Calculated properties

According to DFT (r2SCAN), a nitrogen-on-silicon antisite defect in β-Si3N4 (charge -3, atom: N with 2 N at 1.48 to 1.62 Å and 1 Si at 1.89 Å, part of the defect) has a Bader charge of N (ground state) of -0.58 e.
According to r2SCAN on r2SCAN+rVV10 geometries, an N atom (bonded to 2 H and N) of intact adsorbed N2H4 on dehydrated a-SiO2 (strained, exposed Si sites, 1.4 free OH nm⁻²) (coverage 0.69 × 10¹⁴ cm⁻²) (remark: one small patch, and a learned potential made the glass; the surface is metastable, as it has a lower form) has a Bader charge of N (ground state) of -0.76 e, a Bader charge of N (with the core hole, counting its charge) of -0.84 e and an adsorbate's gain of Bader electrons with the core hole (which overstates the charge transfer) of 0.14.
At the r2SCAN on r2SCAN+rVV10 geometries level, an N atom (in C6H18HfN3; bonded to 2 C and Hf; one of 3 alike) of the adsorbed product of the step O-H* + Hf(NMe2)4 → O-Hf(NMe2)3* + HNMe2 on OH/H-terminated AlN(10-10) (one OH on each top-layer Al, one H on each top-layer N) (coverage 1.08 × 10¹⁴ cm⁻²) (remark: the surface is metastable, as it has a lower form; the product may have lower forms) shows a Bader charge of N (ground state) of -1.31 e, a Bader charge of N (with the core hole, counting its charge) of -1.20 e, an adsorbate's gain of Bader electrons with the core hole (which overstates the charge transfer) of 0.13 and a range of the initial-state N 1s shifts over the like atoms (highest less lowest) of 0.22 eV.
At the r2SCAN on r2SCAN+rVV10 geometries level, an N atom (in C9H24HfN3; bonded to 2 C and Hf; one of 3 alike) of the adsorbed product of the step Ge-H* + Hf(NEtMe)4 → Ge-Hf(NEtMe)3* + HNEtMe on Ge(100)-(2×1), with one H on each dimer atom (coverage 0.78 per nm²) (remark: the product may have lower forms) shows a Bader charge of N (ground state) of -1.30 e, a Bader charge of N (with the core hole, counting its charge) of -1.20 e and an adsorbate's gain of Bader electrons with the core hole (which overstates the charge transfer) of 0.20.
At the r2SCAN on r2SCAN+rVV10 geometries level, an N atom (bonded to 2 C and Hf, and to Zr of the surface; one of 2 alike) of intact adsorbed Hf(NEtMe)4 on bare monoclinic ZrO2(-111) (coverage 0.75 per nm²) shows a Bader charge of N (ground state) of -1.30 e, a Bader charge of N (with the core hole, counting its charge) of -1.22 e, an adsorbate's gain of Bader electrons with the core hole (which overstates the charge transfer) of 0.22 and a range of the initial-state N 1s shifts over the like atoms (highest less lowest) of 0.30 eV.
According to r2SCAN on r2SCAN+rVV10 geometries, an N atom (in C8H24N4Ta; bonded to 2 C and Ta; one of 2 alike) of reacted Ta(NMe2)5 (split into C8H24N4Ta (on Mo) and C2H6N (on Mo)) on bare Mo(110) (coverage 0.89 per nm²) (remark: other products may be lower; the hole is probably overscreened in this small cell; a charge-transfer final state, so the main line may lie higher) has a Bader charge of N (with the core hole, counting its charge) of -1.18 e and an adsorbate's gain of Bader electrons with the core hole (which overstates the charge transfer) of 0.88.
According to r2SCAN on r2SCAN+rVV10 geometries, an N atom (in C3H11AlN; bonded to 3 C and Al) of reacted AlH3(NMe3) (split into C3H11AlN (on Cu) and H (on Cu)) on bare (111)-oriented copper surface (coverage 1.14 × 10¹⁴ cm⁻²) (remark: other products may be lower; the hole is probably overscreened in this small cell) has a Bader charge of N (with the core hole, counting its charge) of -1.20 e and an adsorbate's gain of Bader electrons with the core hole (which overstates the charge transfer) of 0.60.
At the r2SCAN on r2SCAN+rVV10 geometries level, an N atom (bonded to 2 C and Hf, and to Ti of the surface; N-C 1.47 Å, N-Hf 2.16 Å, N-surface Ti 2.29 Å) of intact adsorbed HfCp(NMe2)3 on clean (100)-oriented TiN surface (coverage 0.86 × 10¹⁴ cm⁻²) shows a Bader charge of N (ground state) of -1.28 e.